Compound & System & Theory & Remark & Result \\
\hline
Al(CH3)2 adsorbed on the mixed aluminum/rhodium-terminated (110) face of RhAl already covered with 5.9 chlorine atoms per square nanometer & 1.01 nm² cell & rev-vdW-DF2 & - & net Bader charge on the adsorbate 1.03 e; work function change on adsorption -0.33 eV; highest harmonic wavenumber of the adsorbate 3062 cm-1 \\
Zn(C2H5)2 on Ru(0001) in the presence of preadsorbed acac (2.5 ligands/nm²) & 1.59 nm² cell, acac: acetylacetonate & rev-vdW-DF2 & an adsorbed state may be short-lived; only a state on top of the layer, and a chemisorbed one may have been missed & net Bader charge on the adsorbate -0.01 e; work function change on adsorption 0.00 eV; highest harmonic wavenumber of the adsorbate 2986 cm-1 \\
WCl6 adsorbed at 4.8 CH3 nm⁻² precoverage on the Si-terminated tetragonal WSi2(112) surface & 1.24 nm² cell & rev-vdW-DF2 & includes a transfer of charge that depends on the cell, and is probably overstated & net Bader charge on the adsorbate -0.56 e; work function change on adsorption 1.55 eV; highest harmonic wavenumber of the adsorbate 373 cm-1 \\
NH2 on the bare rhenium (0001) surface & coverage 0.95 per nm², intact & r²SCAN+rVV10 & - & net Bader charge on the adsorbate -0.46 e; work function change on adsorption -0.44 eV; magnitude of the adsorbate's Hirshfeld spin moment 0.00 μB \\
adsorbed Si2H6 on the silicon-terminated (110) surface of Mo3Si already bearing 3.7 PF3 per square nanometer & 1.35 nm² cell & rev-vdW-DF2 & the layer rearranges into a higher form than its reference, and a lower one may exist & net Bader charge on the adsorbate -0.22 e; work function change on adsorption -0.22 eV; highest harmonic wavenumber of the adsorbate 2176 cm-1 \\
Al(CH3)2Cl adsorbate on an Al3Sc(111) slab with Al/Sc termination and 3.0 preadsorbed C5H5 per nm² & 2.03 nm² cell & rev-vdW-DF2 & the surface itself rearranges; may include a further rebuilding of the surface & net Bader charge on the adsorbate -0.45 e; work function change on adsorption 0.23 eV; highest harmonic wavenumber of the adsorbate 3052 cm-1 \\
P(ads) as an atomic adsorbate on Al-terminated NiAl(100) & - & rev-vdW-DF2 & - & net Bader charge on the adsorbate -1.80 e; work function change on adsorption (one adsorbate per 1.0 nm²) 0.13 eV; highest harmonic wavenumber of the adsorbate 233 cm-1 \\
adsorbed SiH2I2 on the silicon-terminated (10-12) surface of TaSi2 already bearing 7.9 CH3 per square nanometer & 1.53 nm² cell & rev-vdW-DF2 & the surface itself rearranges; an adsorbed state may be short-lived; it may split as it lands; the layer has a lower arrangement that the search missed & net Bader charge on the adsorbate 0.03 e; work function change on adsorption -0.17 eV; highest harmonic wavenumber of the adsorbate 2194 cm-1 \\
TMSDMA on bare TaC(100) & coverage 0.78 per nm², intact & r²SCAN+rVV10 & - & net Bader charge on the adsorbate -0.05 e; work function change on adsorption -0.88 eV \\
CO adsorbed on Al-terminated RuAl(100) precovered with 11.2 CO per nm² & 1.07 nm² cell & rev-vdW-DF2 & - & net Bader charge on the adsorbate 0.00 e; work function change on adsorption 0.03 eV; highest harmonic wavenumber of the adsorbate 2127 cm-1 \\
Co/Si-terminated CoSi2(110) with adsorbed SiI & - & rev-vdW-DF2 & - & net Bader charge on the adsorbate 0.02 e; work function change on adsorption (one adsorbate per 1.21 nm²) 0.02 eV; highest harmonic wavenumber of the adsorbate 377 cm-1 \\
HI on Si-terminated PtSi(011) (cell axes b < a < c) pre-covered with 6.3 I/nm² & 1.58 nm² cell & rev-vdW-DF2 & the surface itself rearranges & net Bader charge on the adsorbate -0.03 e; work function change on adsorption 0.14 eV; highest harmonic wavenumber of the adsorbate 2035 cm-1 \\